Formula	Space group	Case	Functional	Remark	Result
AuCd-type MoPt	-	(001) in-plane biaxial strain of +3%	r²SCAN	-	density of states within about 0.2 eV of the Fermi level 0.764 states/eV per atom; mean Fermi velocity 3.533 10⁵ m/s; energy relative to the unstrained cell 46.66 meV/atom; mean in-plane stress, positive in tension 15.13 GPa
Hf4AlC2Te	P-6m2	-	GGA-PBEsol	-	density of states within about 0.2 eV of the Fermi level 0.209 states/eV per atom
TiSe2	P63mc	at 3 GPa	HSE06+D3(BJ)	doubtful: the average over energy may be far from the value at the Fermi level itself, and can even change the other way	density of states within about 0.2 eV of the Fermi level 0.161 states/eV per atom
monoclinic ZnTi2Te4	C2/m	-	HSEsol+SOC	-	density of states within about 0.2 eV of the Fermi level 0.547 states/eV per atom
cubic dimercury diiodide	Pm-3m	0.5 GPa	GGA-PBEsol	-	density of states within about 0.2 eV of the Fermi level 0.326 states/eV per atom; mean Fermi velocity 8.720 10⁵ m/s
orthorhombic PdCu4Mg3Zn	Fmm2	-	GGA-PBEsol	-	density of states within about 0.2 eV of the Fermi level 0.314 states/eV per atom
rhombohedral IrPd2AgO6	R3	with the lattice vectors of IrNi2AgO6	vdW-DF-cx	-	density of states within about 0.2 eV of the Fermi level 0.562 states/eV per atom
SnV4CGe4	I-4m2	on the lattice of SnSi4CGe4	BEEF-vdW	-	density of states within about 0.2 eV of the Fermi level 0.953 states/eV per atom; spin polarisation near the Fermi level 26.70 %; largest spin moment on one atom 1.836 μB